Calculated properties

YTe2 (P4/nmm, no. 129), holes
functional: r2SCAN + SOC
remark: The undoped crystal's own electrons and holes change the coefficient by 10 μV/K or more up to 10²⁰ per cm³ at 300 K, up to 10²¹ at 600 K and up to 10²¹ at 900 K, and the second set's often at heavier doping and lower temperature too. Those values hang on the overlap, and on giving electrons and holes the same relaxation time. r2SCAN can close a real gap
S at carrier concentration 1e+18 cm⁻³ and T = 900 K: 2 μV/K
S at carrier concentration 1e+19 cm⁻³ and T = 900 K: 2 μV/K
S at carrier concentration 1e+20 cm⁻³ and T = 900 K: 2 μV/K
S at carrier concentration 1e+21 cm⁻³ and T = 900 K: 0 μV/K

Sr2Cr3O8 (P-1)
functional: r2SCAN+U
maximum phonon frequency: 730 cm-1
highest LO phonon frequency at Γ: 726 cm-1
mean phonon frequency: 367 cm-1
Debye characteristic temperature from the first moment of the phonon spectrum: 705 K
width of the widest forbidden frequency range between phonon bands: 0 cm-1
zero-point energy: 68.3 meV/atom